Within rev-vdW-DF2, an ordered monolayer of the amine C10H6F17N (R-NH2 → RNH2*, R = 1H,1H,2H,2H-perfluorodecyl) on pristine (100) face of TiN (3.2 molecules/nm², 2 per cell) (remark: this kind of calculation missed its lab check; such tilts were far too large) is found to have an average cant angle of the tails, measured from the surface normal of 31.5 degrees.

Within rev-vdW-DF2//r2SCAN+rVV10, a neutral Te atom on Ge's site in clean Ge(111)-2x2, adatom model (1.66 nm² simulation cell) (remark: r2SCAN+rVV10 missed its lab check; includes a rearrangement of the surface) is found to have a ΔE$_{seg}$ from atomic layer 6 (top layer = 1) to a substitutional adatom site, negative if favourable of -2.14 eV, an energy change on moving the atom from the sixth atomic layer to a top-layer site that bears an adatom, negative if favourable of -1.81 eV, a segregation energy from the sixth atomic layer to the top atomic layer (a threefold site), negative if favourable of -1.86 eV, an E(layer 2) − E(layer 6) of -1.23 eV and a total-energy difference E$_{3rd}$ layer − E$_{6th}$ layer of -0.70 eV.

Within PBEsol on r2SCAN+rVV10 geometries, a substrate-free film with 9 layers of cations cut parallel to (010) from a theta-phase Al$_2$O$_3$ crystal (C2/m) (indexing cell: 11.8 × 2.9 × 5.6 Å, adsorbates: none) (remark: not checked against measurements) is found to have a surface energy per unit area (mean of both faces) of 1.8 J m⁻² and an energy above bulk α (corundum, R$\bar{3}$c) of 488.5 meV per cation.

Within r2SCAN ΔSCF, a pair made of a Zr vacancy and Ta on the Hf site in ordered Hf$_{0.5}$Zr$_{0.5}$O$_2$ [#7] (polar orthorhombic phase, Hf and Zr in alternate (001) planes, charge -1, atom: O with 1 O at 1.49 Å and 1 Hf at 2.12 Å, 1.7 Å from the defect) (remark: such values missed their lab check) is found to have an O 1s core-level shift relative to the same site in the perfect crystal of 1.32 eV, an O 1s core-level shift with respect to the site-averaged pristine bulk value of 1.10 eV, an O 1s BE shift due to initial-state effects, relative to the same lattice site in the pristine bulk of 1.10 eV and a final-state term of the O 1s CLS (referenced to the equivalent site in the defect-free bulk) of 0.22 eV.